Computed values

With DFT-r2SCAN, we obtain for tetragonal Pt2NiCr [I4/mmm] a Cr 3d partial density of states at the Fermi level per eV per Cr atom of 0.95, a Ni 3d partial density of states at the Fermi level per eV per Ni atom of 1.32 and a Pt 5d partial density of states at the Fermi level per eV per Pt atom of 0.56.
Calculations on hexagonal Ni3Co4 [P63/m] with DFT-r2SCAN yield an elastic modulus c11 of 360 GPa, an elastic modulus c12 of 167 GPa, an elastic modulus c13 of 136 GPa, an elastic modulus c33 of 418 GPa and an elastic modulus c44 of 90.6 GPa.